crystal  symmetry  case  method  remark  result
bixbyite In2O3  Ia-3  vacancy of In next to a vacancy of O, charge 0, spin 1/2, on the In site with 6 O at a mean 2.19 Å, about C1 symmetry, nucleus: In with 6 O at 2.13 to 2.24 Å, 4.74 Å from the atom with the most spin  HSE06  this charge is never the stable one  ¹¹⁵In nuclear quadrupole coupling constant -88.5 MHz; η 0.48; Voronoi spin population of the atom 0.001 electrons; site-projected net spin of s character (PAW sphere) -0.001 electrons; N_d↑ − N_d↓ in the atom's PAW sphere 0.001 electrons
InGaZnO4  P2/m  pair made of substitutional F on the O site and substitutional Li on the Zn site (F_O–Li_Zn), Ga and Zn ordered in rows, charge +2, spin 1, on the O site with 3 In and 1 Zn at a mean 2.12 Å, about C1 symmetry, nucleus: In with 6 O at 2.14 to 2.23 Å, 4.56 Å from the atom with the most spin  DD-PBE0 on HSE06 geometries  -  ¹¹⁵In nuclear quadrupole coupling constant 160 MHz; Voronoi spin population of the atom -0.001 electrons